Computed values

When Y5ScN6 (C2/m) is calculated with PET-MAD-S 1.6 (machine-learned potential), the volume is 14.2 Å3/atom.
We ran PBEsol on ordered Ga0.75Al0.25P (R3m, No. 160) (uniaxial strain ∥ [0001]: -2.4%) and found that its volume is 19.9 Å3/atom.
We ran PBEsol on La4IrIn3 intermetallic (Pmm2, No. 25) and found that its ΔH_f is -0.48 eV per atom.
When cadmium orthosilicate (Cd2SiO4) (I-42d, No. 122) (same cell size and shape as Zn2SiO4) is calculated with HSE06, the calculated energy band gap is 3.54 eV.